DFT (r2SCAN) run on FePd4Co2Pt2 (C2/m, #12) finished: net magnetization = 1.1 μB per atom
r2SCAN+rVV10 run on MoSi3C4 (Fmm2) finished: net magnetization = 0.2 μB per atom
DFT (PBEsol) run on FeCo2Ni2 (I4mm), (110) surface, 7.0 Å film finished: net magnetization = 1.5 μB per atom
DFT (PBEsol) run on IrNiPd4 (Amm2, #38) finished: net magnetization = 0.3 μB per atom
AM05 run on Ta5Fe (P4/mmm, #123) finished: net magnetization = 0.1 μB per atom
hybrid DFT (HSE06) run on FeCo4Ge (1 1 0) surface (C2/m, #12), 12.6 Å film finished: net magnetization = 1.7 μB per atom
DFT (r2SCAN) run on Sc2Mn2CSi2 (1 0 0) surface (I4/mmm, #139), 7.5 Å film finished: net magnetization = 0.8 μB per atom
DFT (r2SCAN) run on ScTiCo2 (P4/mmm), (110) surface, 8.4 Å film (remark: doubtful) finished: net magnetization = 0.2 μB per atom